Simulation summary

Within LAK on r2SCAN geometries, an O atom (bonded to 2 In and 2 Zn at 2.00 to 2.21 Å) in amorphous phase of InGaZnO4 (3 K/ps quench) (quenched structure 3, no defects) (remark: such values missed their lab check; a learned potential made the glass) is found to have an oxygen-17 quadrupolar coupling C_Q of 2.86 MHz.